Relaxed structures from a DFT study of these cases:
- an O vacancy with added 2 H near the interface of monoclinic HfO2(001) on amorphous SiO2
- an O vacancy near the interface of monoclinic HfO2(001) on amorphous SiO2

They can include metastable forms and reference structures, such as a clean host or a free molecule. Learned potentials proposed many of the starting structures, and made any amorphous part.

A periodic cell (H2Hf50O177Si39, charge +1, net moment 1 μB), relaxed in r2SCAN:
268
Lattice="11.4649 0 0 0.1224 11.5557 0 0 0 26.6217" pbc="T T T"
O 0.523 4.078 0.04
O 10.477 1.834 0.089
O 2.872 8.64 0.08
O 7.926 8.842 0.108
O 3.433 11.316 0.084
O 1.166 6.73 0.196
O 6.123 4.16 0.293
O 2.767 2.29 0.507
O 9.637 5.292 0.533
O 0.579 9.307 0.498
O 7.438 0.247 0.622
O 5.454 7.004 0.748
Hf 5.664 11.4 0.67
Hf 3.542 6.777 0.927
Hf 9.985 9.017 0.96
Hf 0.766 2.233 1.205
Hf 7.737 4.494 1.222
Hf 9.111 0.789 1.387
Hf 4.704 3.189 1.375
Hf 2.392 10.095 1.536
Hf 0.123 5.583 1.569
O 3.589 4.9 1.746
Hf 6.813 7.991 1.668
O 1.174 0.31 1.768
O 8.286 2.689 1.795
O 5.833 9.724 1.881
O 10.622 7.356 1.997
O 5.459 1.45 2.364
O 10.118 10.692 2.393
O 0.901 3.772 2.534
O 7.738 6.164 2.456
O 3.276 8.352 2.562
O 10.799 1.751 2.728
O 8.603 8.671 2.718
O 6.28 4.028 2.814
O 1.656 6.274 2.825
O 3.84 10.968 2.773
O 3.53 2.853 3.234
O 10.322 5.12 3.233
O 8.134 0.563 3.284
O 1.234 9.735 3.27
O 5.879 7.58 3.495
Hf 0.197 0.001 3.638
Hf 7.125 2.294 3.668
Hf 2.606 4.619 3.686
Hf 9.485 6.969 3.695
Hf 4.82 9.347 3.734
Hf 3.96 1.051 4.019
Hf 10.846 3.353 4.138
Hf 1.761 7.932 4.119
Hf 8.655 10.303 4.082
Hf 6.306 5.688 4.158
O 1.922 0.787 4.406
O 6.64 10.037 4.444
O 8.838 3.05 4.49
O 4.308 5.394 4.474
O 11.216 7.56 4.562
O 5.852 1.308 5.035
O 10.535 10.546 5.043
O 1.296 3.632 5.099
O 8.208 5.924 5.112
O 3.637 8.241 5.162
O 11.13 1.465 5.324
O 4.353 10.717 5.344
O 6.578 3.774 5.38
O 2.05 6.076 5.419
O 8.934 8.382 5.37
O 3.583 2.034 5.918
O 1.353 8.968 5.93
O 8.267 11.287 5.931
O 10.486 4.374 5.964
O 5.948 6.58 6.059
Hf 1.575 1.735 6.269
Hf 8.465 4.053 6.327
Hf 10.838 8.621 6.328
Hf 6.266 10.964 6.274
Hf 3.919 6.354 6.365
Hf 9.891 0.418 6.692
Hf 5.306 2.744 6.708
Hf 3.095 9.65 6.738
Hf 0.757 5.066 6.772
Hf 7.697 7.337 6.771
O 2.122 11.439 7.045
O 8.94 2.226 7.109
O 4.337 4.52 7.14
O 6.699 9.115 7.085
O 11.301 6.859 7.231
O 10.873 10.278 7.645
O 6.197 1.044 7.658
O 1.641 3.359 7.718
O 8.571 5.651 7.768
O 3.997 7.949 7.779
O 0.085 1.298 7.924
O 4.771 10.519 7.924
O 7.001 3.63 7.983
O 2.434 5.926 8.048
O 9.339 8.196 8.035
O 8.834 0.092 8.535
O 2.008 9.297 8.538
O 4.281 2.425 8.578
O 11.152 4.729 8.628
O 6.663 7.032 8.691
Hf 7.888 1.874 8.884
Hf 5.679 8.805 8.906
Hf 1.06 11.11 8.865
Hf 3.303 4.197 8.96
Hf 10.218 6.518 9.06
Hf 4.694 0.576 9.277
Hf 0.123 2.895 9.342
Hf 9.386 9.836 9.344
Hf 7.097 5.194 9.418
Hf 2.486 7.539 9.435
O 2.688 0.248 9.671
O 7.393 9.56 9.703
O 9.6 2.49 9.826
O 5.082 4.891 9.841
O 0.529 7.126 9.918
O 11.264 10.099 10.205
O 6.58 0.82 10.252
O 2.014 3.103 10.317
O 8.95 5.376 10.401
O 4.433 7.734 10.423
O 0.368 1.038 10.496
O 7.295 3.284 10.531
O 5.123 10.201 10.494
O 2.815 5.56 10.642
O 9.672 7.909 10.75
O 4.291 1.488 11.132
O 2.162 8.835 11.177
O 8.989 10.911 11.168
O 11.239 3.855 11.255
Hf 2.24 1.257 11.446
O 6.704 6.079 11.534
Hf 9.192 3.623 11.577
Hf 4.716 5.83 11.638
Hf 7.059 10.454 11.575
Hf 0.1 8.21 11.725
H 1.99 10.89 11.713
Hf 6.117 2.16 11.797
Hf 10.79 11.495 11.839
Hf 3.957 9.271 11.866
Hf 1.525 4.568 12.047
H 2.806 10.987 12.205
O 7.405 8.727 12.346
Hf 8.388 7.022 12.372
O 4.99 3.83 12.466
O 1.479 6.844 12.572
O 11.062 9.803 12.727
O 9.653 1.595 12.794
O 2.523 2.869 12.843
O 7.189 0.615 12.884
O 7.618 3.015 13.027
O 4.061 7.605 13.013
O 5.292 10.548 13.031
O 0.81 0.674 13.15
O 9.322 4.931 13.088
O 10.482 7.051 13.164
O 3.267 5.325 13.303
O 4.804 1.626 13.614
Si 8.258 1.648 13.637
Si 3.97 3.109 13.551
Si 2.72 6.827 13.606
O 0.449 4.764 13.665
Si 10.557 5.567 13.948
Si 5.015 0.078 14.239
O 1.669 9.888 14.248
O 8.094 6.955 14.351
Si 0.857 11.336 14.495
O 10.788 11.068 14.993
O 3.847 11.18 15.045
O 3.847 3.487 15.071
O 2.32 7.431 15.051
O 8.196 1.624 15.257
O 6.138 0.182 15.376
O 10.378 5.381 15.545
Si 1.646 8.837 15.513
O 8.972 9.156 15.504
O 1.469 0.426 15.802
Si 8.248 7.704 15.758
O 11.554 8.704 15.902
Si 10.359 9.822 15.967
Si 6.882 1.344 16.221
Si 2.897 11.166 16.344
O 5.986 2.7 16.382
O 6.786 7.879 16.395
Si 4.609 3.569 16.484
O 4.801 5.15 16.742
O 2.494 9.614 16.667
O 9.075 6.968 16.971
Si 10.269 5.885 17.081
O 3.556 2.984 17.546
O 0.194 6.582 17.534
O 10.247 10.38 17.459
O 3.45 0.339 17.596
O 4.591 7.695 17.634
O 7.193 0.767 17.692
Si 6.096 8.311 17.777
Si 4.228 6.132 17.909
O 6.312 9.9 17.87
O 2.648 5.976 18.1
O 10.014 4.738 18.237
Si 3.105 1.71 18.412
O 1.527 1.714 18.713
Si 7.034 11.073 18.72
Si 1.235 6.382 18.753
Si 10.082 10.601 19.043
O 5.013 5.638 19.231
O 6.676 7.681 19.168
O 10.752 0.39 19.443
O 8.483 10.682 19.35
O 1.384 7.741 19.597
O 4.008 1.75 19.73
Si 10.726 4.411 19.696
O 0.671 5.211 19.713
Si 0.394 1.486 19.857
O 10.78 9.383 19.856
O 5.956 11.378 19.88
O 11.032 2.857 19.974
Si 6.165 6.419 20.045
O 7.411 5.45 20.33
O 1.832 10.155 20.443
Si 0.755 8.933 20.465
Si 4.842 0.783 20.714
O 9.823 4.879 20.958
O 1.187 1.022 21.216
O 5.876 1.692 21.543
O 5.472 6.811 21.468
O 3.687 -0.001 21.575
Si 8.349 5.016 21.574
Si 2.201 11.254 21.593
O 5.237 4.179 21.97
O 0.555 8.49 22.017
O 7.771 3.594 22.165
Si 6.269 2.998 22.385
Si 5.034 5.685 22.548
O 8.299 6.188 22.718
O 1.708 10.612 23.022
O 3.538 5.809 23.081
Si 0.741 9.327 23.39
O 6.066 2.492 23.921
O 5.987 5.813 23.851
O 10.765 9.794 23.939
Si 7.375 6.59 24.006
O 10.119 0.688 24.314
O 1.687 4.696 24.347
O 7.093 8.153 24.264
O 11.232 2.976 24.4
Si 3.204 5.171 24.541
O 8.267 10.401 24.489
O 3.527 1.421 24.58
O 1.327 8.393 24.576
O 10.679 5.486 24.751
Si 9.798 10.753 24.787
Si 4.8 2.429 24.899
O 4.112 3.88 24.935
Si 0.316 4.353 25.05
Si 11.079 1.603 25.189
O 8.113 6.011 25.34
Si 7.259 9.408 25.289
O 1.114 1.063 25.663
O 3.445 6.224 25.688
O 5.927 10.195 25.711
Si 9.666 6.203 25.779
Si 2.749 1.086 25.965
O 10.122 7.714 26
Si 1.372 8.212 26.175
O 5.202 1.822 26.372
O 9.963 10.761 26.409

A periodic cell (H2Hf50O177Si39), relaxed in r2SCAN:
268
Lattice="11.4649 0 0 0.1224 11.5557 0 0 0 26.6217" pbc="T T T"
O 0.538 4.12 0.035
O 10.478 1.885 0.093
O 2.87 8.674 0.089
O 7.93 8.875 0.1
O 3.434 11.35 0.073
O 1.147 6.776 0.179
O 6.135 4.187 0.275
O 2.767 2.325 0.501
O 9.657 5.333 0.53
O 0.58 9.357 0.499
O 7.44 0.293 0.604
Hf 5.669 11.437 0.658
O 5.434 7.034 0.782
Hf 3.517 6.811 0.968
Hf 9.988 9.06 0.964
Hf 0.769 2.273 1.209
Hf 7.743 4.536 1.208
Hf 9.111 0.83 1.386
Hf 4.715 3.223 1.363
Hf 2.398 10.138 1.54
Hf 0.129 5.623 1.568
O 3.593 4.915 1.735
Hf 6.813 8.029 1.663
O 1.182 0.356 1.767
O 8.299 2.735 1.784
O 5.838 9.767 1.867
O 10.628 7.398 1.988
O 5.467 1.487 2.344
O 7.747 6.205 2.439
O 10.123 10.735 2.389
O 0.909 3.814 2.532
O 3.287 8.404 2.562
O 10.806 1.79 2.731
O 8.608 8.715 2.706
O 6.289 4.069 2.795
O 1.695 6.325 2.783
O 3.849 11.012 2.767
O 3.545 2.893 3.235
O 10.337 5.164 3.23
O 8.136 0.607 3.268
O 1.238 9.779 3.262
O 5.906 7.636 3.501
Hf 0.204 0.045 3.646
Hf 7.132 2.34 3.662
Hf 2.615 4.658 3.68
Hf 9.491 7.016 3.693
Hf 4.835 9.396 3.734
Hf 3.966 1.091 4.021
Hf 10.856 3.394 4.144
Hf 6.317 5.73 4.149
Hf 1.769 7.976 4.115
Hf 8.664 10.349 4.08
O 1.93 0.824 4.405
O 4.316 5.456 4.435
O 6.649 10.098 4.429
O 8.847 3.08 4.486
O 11.224 7.607 4.546
O 5.861 1.358 5.021
O 10.545 10.592 5.039
O 1.309 3.671 5.092
O 8.219 5.971 5.096
O 3.645 8.289 5.143
O 11.144 1.51 5.338
O 4.366 10.765 5.337
O 6.587 3.818 5.358
O 2.051 6.116 5.382
O 8.944 8.435 5.35
O 3.593 2.054 5.919
O 10.491 4.417 5.95
O 1.362 9.015 5.912
O 8.278 11.347 5.915
O 5.954 6.61 6.046
Hf 1.588 1.77 6.282
Hf 8.47 4.088 6.324
Hf 3.921 6.398 6.345
Hf 10.844 8.67 6.325
Hf 6.276 11.02 6.275
Hf 9.893 0.463 6.713
Hf 5.318 2.788 6.705
Hf 3.105 9.696 6.729
Hf 0.768 5.096 6.764
Hf 7.698 7.392 6.76
O 8.967 2.284 7.13
O 4.308 4.542 7.075
O 6.704 9.173 7.055
O 2.14 11.488 7.054
O 11.309 6.891 7.203
O 10.88 10.32 7.641
O 6.21 1.088 7.65
O 1.652 3.388 7.707
O 8.575 5.691 7.747
O 4.001 7.996 7.739
O 4.778 10.57 7.925
O 0.099 1.321 7.963
O 7 3.671 7.952
O 2.431 5.971 7.995
O 9.35 8.239 8.005
O 8.822 0.133 8.521
O 2.004 9.34 8.5
O 4.311 2.483 8.589
O 11.16 4.74 8.614
O 6.693 7.115 8.649
Hf 7.881 1.923 8.912
Hf 3.31 4.249 8.936
Hf 5.688 8.872 8.9
Hf 1.088 11.151 8.891
Hf 10.229 6.558 9.034
Hf 4.712 0.627 9.3
Hf 9.387 9.879 9.346
Hf 0.148 2.915 9.371
Hf 7.108 5.256 9.384
Hf 2.474 7.585 9.397
O 2.703 0.266 9.714
O 5.081 5.064 9.691
O 7.393 9.604 9.698
O 9.624 2.456 9.874
O 0.526 7.15 9.88
O 11.275 10.142 10.201
O 6.588 0.893 10.257
O 2.039 3.149 10.302
O 4.397 7.847 10.347
O 8.983 5.432 10.378
O 7.307 3.391 10.497
O 5.146 10.274 10.515
O 0.469 1.028 10.59
O 2.809 5.628 10.568
O 9.689 7.961 10.698
O 2.092 8.896 11.118
O 8.998 10.953 11.14
O 4.309 1.506 11.152
O 11.246 3.879 11.238
O 6.73 6.218 11.422
Hf 9.185 3.699 11.534
Hf 4.729 5.986 11.518
Hf 2.339 1.266 11.559
Hf 7.05 10.508 11.601
Hf 0.114 8.257 11.692
Hf 3.877 9.387 11.831
Hf 6.093 2.252 11.875
Hf 10.78 11.514 11.867
Hf 1.548 4.594 11.989
H 3.038 11.073 12.137
O 5.034 4.082 12.223
Hf 8.419 7.078 12.334
O 7.537 8.811 12.356
O 1.481 6.856 12.511
O 11.046 9.818 12.744
O 2.619 2.968 12.813
O 7.192 0.607 12.86
O 9.73 1.461 12.939
O 4.007 7.657 12.945
O 7.763 2.993 12.965
O 0.981 0.495 13.118
O 9.333 4.979 13.065
O 10.497 7.082 13.117
O 5.279 10.312 13.131
O 3.295 5.346 13.184
Si 4.084 3.45 13.483
Si 2.719 6.825 13.545
Si 8.27 1.59 13.628
O 5.064 2.152 13.588
O 0.468 4.789 13.622
Si 10.584 5.602 13.907
H 3.673 0.477 14.133
O 1.746 9.633 14.23
O 8.073 6.987 14.311
Si 1.05 11.14 14.461
Si 4.87 11.117 14.494
O 3.954 3.895 15.016
O 2.286 7.22 15.049
O 11.002 10.989 15.076
O 8.123 1.547 15.238
O 5.965 0.179 15.332
O 10.404 5.437 15.509
Si 1.518 8.578 15.493
O 8.902 9.227 15.46
O 4.163 10.133 15.595
O 1.843 0.143 15.689
Si 8.2 7.753 15.706
O 11.386 8.461 15.655
Si 10.371 9.726 15.902
Si 6.776 1.293 16.149
O 5.961 2.675 16.37
Si 4.559 3.484 16.441
O 6.739 7.901 16.356
Si 2.943 10.668 16.517
O 2.101 9.301 16.831
O 9.033 7.013 16.916
Si 10.227 5.934 17.036
O 4.794 4.919 17.129
O 3.425 2.582 17.159
O 10.332 10.155 17.445
O 7.123 0.7 17.616
O 0.124 6.64 17.568
O 4.542 7.589 17.595
Si 6.015 8.276 17.735
O 3.443 11.514 17.788
O 6.165 9.868 17.88
Si 4.145 6.072 18.044
O 2.554 5.931 18.113
O 9.948 4.761 18.165
Si 3.011 1.493 18.261
O 1.439 1.611 18.593
Si 6.966 11.036 18.66
Si 1.159 6.367 18.774
Si 10.038 10.498 18.986
O 6.616 7.675 19.137
O 8.43 10.584 19.227
O 10.66 0.326 19.353
O 3.956 1.752 19.539
O 4.797 5.8 19.493
Si 10.639 4.377 19.615
Si 0.303 1.433 19.737
O 0.583 5.171 19.693
O 1.336 7.69 19.665
O 10.941 2.811 19.826
O 10.71 9.338 19.905
O 5.959 11.421 19.866
Si 6.103 6.503 20.12
O 7.327 5.482 20.328
O 1.769 10.135 20.413
Si 0.7 8.909 20.486
Si 4.772 0.837 20.593
O 9.74 4.825 20.889
O 1.088 1.015 21.118
O 5.728 1.805 21.445
O 3.611 0.059 21.459
Si 8.288 5.008 21.539
Si 2.136 11.278 21.518
O 5.562 6.939 21.599
O 5.204 4.286 22.002
O 7.707 3.587 22.119
O 0.53 8.502 22.05
Si 6.189 3.045 22.34
Si 5.045 5.782 22.614
O 8.284 6.16 22.71
O 1.683 10.663 22.975
O 3.544 5.922 23.129
Si 0.735 9.379 23.391
O 6.016 2.486 23.862
O 5.992 5.844 23.926
O 10.765 9.85 23.947
Si 7.394 6.608 24.009
O 7.134 8.181 24.247
O 10.105 0.742 24.32
O 1.695 4.729 24.332
O 11.234 3.019 24.401
O 8.265 10.446 24.487
O 3.497 1.459 24.569
Si 3.204 5.22 24.559
O 1.342 8.466 24.581
O 10.698 5.535 24.748
Si 9.792 10.804 24.791
Si 4.777 2.457 24.875
O 4.114 3.918 24.914
Si 0.327 4.395 25.048
Si 11.075 1.649 25.193
O 8.138 6.045 25.343
Si 7.267 9.437 25.279
O 1.104 1.093 25.664
O 3.432 6.241 25.732
O 5.93 10.218 25.699
Si 9.689 6.25 25.78
Si 2.739 1.12 25.964
O 10.129 7.766 25.991
Si 1.372 8.262 26.177
O 5.196 1.855 26.344
O 9.96 10.809 26.412

A periodic cell (H2Hf50O177Si39, charge -1, net moment 1 μB), relaxed in r2SCAN:
268
Lattice="11.4649 0 0 0.1224 11.5557 0 0 0 26.6217" pbc="T T T"
O 10.486 1.84 0.098
O 0.523 4.087 0.051
O 2.868 8.651 0.084
O 7.928 8.846 0.111
O 3.441 11.324 0.079
O 1.16 6.736 0.194
O 6.141 4.175 0.293
O 2.766 2.3 0.509
O 9.638 5.304 0.53
O 0.576 9.314 0.512
O 7.443 0.253 0.622
Hf 5.664 11.416 0.706
O 5.442 7.021 0.757
Hf 3.532 6.789 0.961
Hf 9.983 9.026 0.983
Hf 0.768 2.24 1.226
Hf 7.747 4.5 1.24
Hf 9.112 0.796 1.406
Hf 4.723 3.206 1.395
Hf 0.126 5.592 1.592
Hf 2.397 10.107 1.552
O 3.595 4.902 1.738
Hf 6.814 7.992 1.684
O 1.179 0.32 1.765
O 8.299 2.694 1.792
O 5.849 9.734 1.882
O 10.62 7.362 1.993
O 5.467 1.452 2.354
O 10.125 10.696 2.393
O 0.911 3.778 2.544
O 7.74 6.172 2.458
O 3.283 8.364 2.557
O 10.803 1.756 2.733
O 8.607 8.677 2.722
O 6.287 4.029 2.813
O 1.676 6.286 2.811
O 3.859 10.984 2.756
O 10.331 5.13 3.234
O 8.139 0.57 3.284
O 3.559 2.875 3.251
O 1.255 9.755 3.286
O 5.884 7.593 3.495
Hf 0.206 0.019 3.662
Hf 7.138 2.307 3.692
Hf 2.61 4.631 3.711
Hf 9.486 6.983 3.722
Hf 4.825 9.362 3.746
Hf 3.965 1.06 4.041
Hf 1.761 7.94 4.142
Hf 8.663 10.31 4.109
Hf 10.86 3.361 4.165
Hf 6.312 5.699 4.18
O 1.93 0.817 4.391
O 6.646 10.037 4.448
O 8.849 3.061 4.486
O 4.314 5.417 4.456
O 11.216 7.579 4.555
O 5.863 1.33 5.022
O 10.551 10.559 5.042
O 1.312 3.645 5.105
O 8.218 5.943 5.113
O 3.64 8.267 5.149
O 11.141 1.478 5.325
O 4.359 10.74 5.324
O 6.596 3.799 5.373
O 2.054 6.09 5.405
O 8.939 8.401 5.375
O 3.594 2.01 5.948
O 8.278 11.295 5.926
O 10.495 4.386 5.958
O 1.357 8.931 5.954
O 5.947 6.602 6.051
Hf 1.578 1.723 6.311
Hf 8.477 4.064 6.349
Hf 6.271 10.966 6.292
Hf 3.913 6.376 6.381
Hf 10.836 8.631 6.363
Hf 9.912 0.419 6.724
Hf 5.313 2.779 6.722
Hf 0.771 5.072 6.801
Hf 7.686 7.363 6.807
Hf 3.092 9.676 6.751
O 2.057 11.407 6.989
O 8.944 2.232 7.098
O 4.334 4.544 7.105
O 6.718 9.144 7.118
O 11.301 6.864 7.228
O 6.207 1.055 7.634
O 10.873 10.277 7.647
O 1.657 3.352 7.717
O 8.568 5.662 7.766
O 3.994 7.962 7.757
O 0.078 1.3 7.931
O 4.77 10.537 7.878
O 7.016 3.648 7.973
O 2.434 5.92 8.038
O 9.333 8.193 8.046
O 8.808 0.088 8.523
O 4.399 2.529 8.593
O 11.144 4.722 8.604
O 2.067 9.351 8.579
O 6.656 7.049 8.684
Hf 7.887 1.889 8.895
Hf 3.317 4.216 8.989
Hf 5.623 8.818 8.966
Hf 1.095 11.116 8.961
Hf 10.216 6.512 9.08
Hf 4.716 0.608 9.245
O 2.682 0.58 9.41
Hf 0.155 2.893 9.355
Hf 7.093 5.214 9.431
Hf 9.331 9.844 9.364
Hf 2.488 7.552 9.472
O 9.595 2.505 9.807
O 5.092 4.945 9.831
O 7.341 9.507 9.773
O 0.525 7.077 9.91
O 6.617 0.83 10.239
O 11.193 10.077 10.172
O 2.024 3.155 10.312
O 8.951 5.357 10.4
O 4.41 7.703 10.371
O 4.963 10.341 10.408
O 0.318 1.116 10.516
O 7.287 3.302 10.525
O 2.824 5.569 10.659
O 9.692 7.848 10.759
H 1.739 10.906 10.977
O 4.312 1.499 11.098
O 11.235 3.891 11.237
O 2.137 8.684 11.184
O 8.969 10.886 11.169
Hf 2.277 1.093 11.401
O 6.721 6.136 11.537
Hf 9.2 3.614 11.561
Hf 4.724 5.904 11.635
Hf 0.137 8.15 11.732
Hf 7.011 10.346 11.653
Hf 6.127 2.134 11.78
Hf 10.794 11.44 11.799
Hf 3.948 9.391 11.893
Hf 1.55 4.511 12.039
O 5.007 3.823 12.435
Hf 8.439 7.003 12.415
H 3.24 11.201 12.363
O 7.716 8.782 12.542
O 1.454 6.76 12.629
O 11.101 9.756 12.713
O 9.679 1.552 12.791
O 2.531 2.804 12.824
O 7.191 0.594 12.898
O 7.644 2.99 13.007
O 4.026 7.606 12.995
O 0.84 0.551 13.087
O 9.351 4.88 13.107
O 5.392 10.507 13.105
O 10.506 7.001 13.219
O 3.3 5.291 13.305
Si 3.976 3.099 13.502
O 4.83 1.616 13.602
Si 8.278 1.619 13.611
Si 2.736 6.79 13.604
O 0.467 4.658 13.684
Si 10.598 5.497 13.955
Si 5.048 0.085 14.24
O 1.716 9.781 14.235
O 8.095 6.838 14.411
Si 0.88 11.22 14.422
O 3.882 3.457 15.043
O 10.817 10.971 14.972
O 2.36 7.349 15.087
O 3.889 11.158 15.055
O 8.222 1.627 15.245
O 6.139 0.209 15.414
Si 1.692 8.762 15.519
O 9.012 9.06 15.55
O 10.419 5.326 15.568
O 1.467 0.344 15.742
Si 8.263 7.621 15.782
O 0.139 8.639 15.935
Si 10.4 9.747 15.962
Si 6.916 1.368 16.213
Si 2.901 11.127 16.311
O 6.028 2.729 16.405
O 6.807 7.849 16.43
Si 4.626 3.563 16.451
O 4.79 5.147 16.73
O 2.532 9.571 16.664
O 9.064 6.877 17.017
Si 10.281 5.821 17.092
O 3.576 2.969 17.521
O 10.288 10.341 17.451
O 3.404 0.315 17.59
O 0.189 6.538 17.576
O 4.598 7.693 17.649
O 7.232 0.783 17.692
Si 6.104 8.314 17.784
Si 4.236 6.125 17.901
O 6.323 9.905 17.868
O 2.66 5.962 18.13
O 10.04 4.67 18.256
Si 3.104 1.701 18.381
O 1.528 1.753 18.71
Si 7.062 11.081 18.698
Si 1.241 6.348 18.777
Si 10.108 10.583 19.023
O 5.034 5.63 19.219
O 6.669 7.704 19.195
O 8.509 10.673 19.331
O 10.78 0.373 19.424
O 1.383 7.705 19.628
O 4.007 1.729 19.704
Si 10.738 4.378 19.721
O 0.689 5.171 19.744
Si 0.411 1.473 19.854
O 10.796 9.375 19.866
O 5.995 11.39 19.874
O 11.032 2.828 20.033
Si 6.165 6.426 20.046
O 7.416 5.463 20.334
O 1.857 10.123 20.445
Si 0.764 8.914 20.476
Si 4.857 0.783 20.691
O 9.824 4.872 20.968
O 1.216 0.996 21.201
O 5.87 1.712 21.527
O 5.458 6.813 21.464
Si 8.349 5.028 21.579
Si 2.23 11.232 21.584
O 3.837 11.537 21.557
O 5.224 4.19 21.976
O 0.559 8.488 22.031
O 7.759 3.61 22.17
Si 6.258 3.009 22.386
Si 5.029 5.696 22.557
O 8.301 6.21 22.711
O 1.736 10.601 23.017
O 3.537 5.831 23.097
Si 0.749 9.334 23.399
O 5.999 5.826 23.845
O 6.06 2.491 23.915
O 10.775 9.823 23.926
Si 7.382 6.612 24.007
O 10.116 0.703 24.323
O 7.087 8.172 24.265
O 11.234 2.986 24.412
O 1.693 4.697 24.357
O 8.274 10.404 24.489
O 3.526 1.44 24.585
Si 3.206 5.189 24.561
O 1.324 8.404 24.588
O 10.688 5.498 24.754
Si 9.802 10.763 24.795
Si 4.8 2.442 24.909
O 4.127 3.9 24.924
Si 0.32 4.363 25.067
Si 11.084 1.61 25.202
O 8.128 6.029 25.326
Si 7.258 9.425 25.304
O 1.119 1.059 25.65
O 3.443 6.241 25.703
O 5.93 10.218 25.717
Si 9.676 6.221 25.784
Si 2.75 1.096 25.974
O 10.127 7.734 25.993
Si 1.368 8.221 26.192
O 5.207 1.842 26.376
O 9.971 10.764 26.41
